{"compound": "zinc-blende gallium arsenide", "system": "Ga_As-N_As, charge -1, spin 1/2, about C1 symmetry, nucleus: As with 4 Ga at 2.44 to 2.59 Å, 3.81 Å from the atom with the most spin", "method": "DD-PBE0 on HSE06 geometries", "remark": "the isotropic part lacks core polarization", "A_iso(⁷⁵As) [MHz]": 56.6, "⁷⁵As anisotropic hyperfine constant b (A∥ = a + 2b) [MHz]": 15.1}